Crystal  System  Functional  Remark  Result
zircon-type ZrSiO₄  Bi(Si) center  r²SCAN with HSE06 band edges  this method missed its lab check  q_max (stable charge states) 1 e; lower end of the stable charge-state range -1 e
diamond cubic silicon  Al(Si)-Te(Si), ground-state configuration in each charge state  DD-r²SCAN  -  defect relaxation volume for q = 0 16.2 Å³; dE_f/dε for biaxial strain in the (001) plane, tension positive, q = 0 -127 meV/%; minimum ∂E_form/∂ε over orientations, uniaxial tension along [110] with lateral relaxation, charge state 0 -80 meV/%; rate of change of the formation energy with uniaxial-stress tensile strain along [110], q = 0, highest value over orientations -39 meV/%
gas-phase protolysis SiCl(CH₃)₂(N(CH₃)₂) + HCl → SiCl₂(CH₃)(N(CH₃)₂) + CH₄  -  transition-state theory with Eckart tunneling on PBE0-D3(BJ)//ωB97X-D3(BJ)  the same calculation in ωB97M-V missed its lab check on rates  log₁₀ of the second-order rate constant (cm³ molecule⁻¹ s⁻¹) in the infinite-pressure limit at 100 °C -33.8; log₁₀ of the second-order rate constant (cm³ molecule⁻¹ s⁻¹) in the infinite-pressure limit at 200 °C -29.5; log₁₀ of the second-order rate constant (cm³ molecule⁻¹ s⁻¹) in the infinite-pressure limit at 300 °C -26.6; log₁₀ of the second-order rate constant (cm³ molecule⁻¹ s⁻¹) in the infinite-pressure limit at 400 °C -24.6
AbC AbC-stacked parallel bilayer of CdI₂-structured ZnBr₂ on ZrS₂  sites labeled bottom to top, uppercase for anions and lowercase for cations, strained to the same lattice parameter  LDA  not checked against measurements  perpendicular distance between facing atomic planes of neighbouring layers 2.953 Å; electrostatic potential of the top vacuum region relative to the bottom one 133.3 mV; interlayer shear mode frequency in the rigid-layer approximation 17.7 cm-1; rigid-layer LBM frequency 36.1 cm-1